[r2SCAN+U] orthorhombic LiNiMnO₄ (Imma, #74): volume = 9.6 Å³ per atom